Computed values

We ran DFT-HSE06 on Mn on In's site in bixbyite In2O3 [Ia-3] (charge +1, spin 3/2, on the In site with 6 O at a mean 2.18 Å, about S6 symmetry, nucleus: In with 6 O at 2.11 to 2.22 Å, 3.82 Å from the atom with the most spin, mean of 6 alike) (remark: the isotropic part lacks core polarization) and found that its ¹¹⁵In isotropic hyperfine constant is 12.2 MHz and its axial component of the ¹¹⁵In hyperfine tensor, (A∥ − a_iso)/2 is 0.45 MHz.
When a vacancy of O next to a vacancy of Zn in InGaZnO4 [P2/m] (Ga and Zn ordered in rows, charge +1, spin 1/2, on the O site with 2 Ga and 2 Zn at a mean 1.99 Å, about C1 symmetry, nucleus: In with 6 O at 2.13 to 2.21 Å, 2.21 Å from the atom with the most spin) is calculated with DD-PBE0 on HSE06 geometries (remark: the isotropic part lacks core polarization), the ¹¹⁵In isotropic hyperfine constant is -122 MHz and the axial component of the ¹¹⁵In hyperfine tensor, (A∥ − a_iso)/2 is -1.27 MHz.
We ran PBEsol on HSE06 geometries on a substitutional In dopant complexed with O at an interstitial site in diamond cubic Si (charge 0, spin 1/2, about Cs symmetry, nucleus: In with 4 Si at 2.51 to 2.65 Å, part of the defect, 2.65 Å from the atom with the most spin) (remark: the isotropic part lacks core polarization) and found that its ¹¹⁵In isotropic hyperfine constant is -51.9 MHz and its axial component of the ¹¹⁵In hyperfine tensor, (A∥ − a_iso)/2 is 63.7 MHz.